Q: What does DFT-r2SCAN give for intermetallic ScPd₈Cu₂ (C2/m)?
A: The real part of the dielectric function at 633 nm is -7.9 and the ε2 at 633 nm is 25.

Q: What does r2SCAN+rVV10 give for Hg1 K1 S3 Sb1 (C2/c)?
A: The average Bader volume per K atom is 20.6 Å^3, the average Bader volume per Hg atom is 23.5 Å^3, the average Bader volume per Sb atom is 26.3 Å^3 and the average Bader volume per S atom is 29.3 Å^3.

Q: What does r2SCAN+rVV10 give for CsCeTeCl2 (Cmcm)?
A: The energy above hull (E_hull) is 67 meV per atom, the energy of cohesion is 4.26 eV per atom, the crystal density is 4.11 g/cm3 and the E_form (SOC) is -2.208 eV per atom.

Task: estimate the DFT-r2SCAN result for intermetallic Y₂NiIr₃Ga₄ (P4̄m2).
Answer: Ga 4s electron count per atom (filled states) 1.1, barycentre of the filled part of the Ga 4s band referenced to the Fermi energy -7.29 eV, Ga 4p electron count per atom (filled states) 2.2 and barycentre of the filled part of the Ga 4p band referenced to the Fermi energy -3.61 eV

Q: What does DFT-r2SCAN give for intermetallic Hf₂V₂Rh (I4/mmm)?
A: The shortest V–V bond length is 2.64 angstrom and the Hf–Rh nearest-neighbor distance is 2.81 angstrom.

Q: What does r2SCAN+U+rVV10 shifted to the HSE06 gap give for the potassium thallium vanadium bromide K₃Tl₃VBr₈ (R3̄m)?
A: The energy at which direct absorption first reaches 1 per micrometre is 4.66 eV, the calculated absorption onset relative to the band gap is 1.13 eV, the energy at which direct absorption first reaches 10 per micrometre is 5.53 eV, the α_direct at λ = 589 nm is 0.00 per μm and the limiting efficiency of a 0.5-micrometre-thick solar cell based on the direct absorption spectrum is 0.2 %.

Task: estimate the r2SCAN shifted to the HSE06 gap result for Al2 O9 P2 Tl2 (P1̄).
Answer: real part of the refractive index at 589 nm with the electric field 28° off the a axis 1.74, n (λ = 589 nm, E at 46° to c) 1.75 and refractive index at 589 nm nearly normal to the ac plane 1.79

Task: estimate the DFT-r2SCAN result for SrMgPd2Si2 (P-3m1).
Answer: formation energy from the elements -0.69 eV per atom

Q: What does r2SCAN+rVV10 give for Rb2InBr5 (I4mm)?
A: The average Bader volume per Rb atom is 30.6 Å^3, the average Bader volume per In atom is 17.0 Å^3 and the average Bader volume per Br atom is 40.6 Å^3.

Q: What does DFT-r2SCAN give for intermetallic Ba₂PtZn₆ (P3̄m1)?
A: The resistivity–mean free path product along the worst axis is 17.7 ×10⁻¹⁶ Ω m².

Q: What does r2SCAN+U give for the manganese chromium niobium oxide MnCr₂NbO₈ (Cmmm)?
A: The me*[001] is 0.85 m0 and the effective mass of electrons along the crystallographic b axis is 48 m0.

Task: estimate the DFT-r2SCAN result for TiCoGe (P-62m) (remark: metallic, and in good metals electrons carry most of the heat).
Answer: K/G 2.01, longitudinal wave speed cL 6.20 km/s, transverse elastic wave velocity vt 3.39 km/s, average sound speed v_avg 3.78 km/s, Debye characteristic temperature 473 K and minimum lattice thermal conductivity κ_min 1.3 W m⁻¹ K⁻¹

Task: estimate the r2SCAN shifted to the HSE06 gap result for Na3IrF6 (P21/c).
Answer: energy at which direct absorption first reaches 1 per micrometre 4.89 eV, calculated absorption onset relative to the band gap 0.11 eV, energy at which direct absorption first reaches 10 per micrometre 8.87 eV, α_direct at λ = 589 nm 0.00 per μm and limiting efficiency of a 0.5-micrometre-thick solar cell based on the direct absorption spectrum 0.0 %

Task: estimate the DFT-r2SCAN result for intermetallic YNiAl₃ (Pnma).
Answer: real part of the dielectric function at 633 nm -0.23 and ε2 at 633 nm 19

Task: estimate the DFT-r2SCAN result for intermetallic Sr₂PtAuGa₄ (Amm2).
Answer: electronic density of states at the Fermi level N(EF) 0.39 per eV per atom

Q: What does DFT-r2SCAN give for ErNi4P2 (P42/mnm)?
A: The resistivity–mean free path product along the worst axis is 19.7 ×10⁻¹⁶ Ω m².